Simulation summary

- SiH2I2* dissociation into SiHI2* and H* on Si-terminated NbSi2(10-12) with 5.2 preadsorbed I atoms per nm², 1.53 nm² cell: harmonic transition-state theory on rev-vdW-DF2 (remark: this method missed its lab check on clean surfaces' barriers; the surface itself rearranges) log10 of the forward rate constant in s⁻¹ (200 °C) 5.5, log10 of the forward rate constant in s⁻¹ (300 °C) 6.7, log10 of the forward rate constant in s⁻¹ (400 °C) 7.5, log10 of the backward rate constant in s⁻¹ (300 °C, per site at unit coverages) 5.3
- lead zirconate (#55), Er incorporated on the Pb sublattice, 4h Wyckoff site, 8 O neighbours, mean distance 2.73 Å: hybrid DFT (HSE06) distance from the Er atom to its nearest neighbour, O (charge +1) 2.31 Å, displacement of the Er atom from the lattice site (charge +1) 0.14 Å, distance from the Er atom to its nearest neighbour, O (charge -1) 2.24 Å, displacement of the Er atom from the lattice site (charge -1) 0.20 Å
- Ni(tmeda)Cl2 + F → Ni(CH3N(CH2)CH2CH2N(CH3)CH3)Cl2 + HF (gas-phase abstraction), tmeda: tetramethylethylenediamine: PBE0-D3(BJ)//ωB97X-D3(BJ) (remark: the same calculation in ωB97M-V missed its lab check on activation energies; spin-contaminated; part of the path wasn't followed, so the barrier may be higher) activation enthalpy at 298 K (from separated reactants, doublet path) -64.2 kJ/mol
- amorphous 1:3:6 indium-gallium-zinc oxide, O atom (bonded to 4 Zn at 1.96 to 2.04 Å), defect-free, quenched sample 5: HSE06 on r2SCAN geometries (remark: such values missed their lab check; a learned potential made the glass) quadrupole coupling C_Q of ¹⁷O -2.31 MHz